SnZrI6 (R-3) by HSEsol => min. optical phonon freq. at Γ (imag. as negative) 29.24 cm⁻¹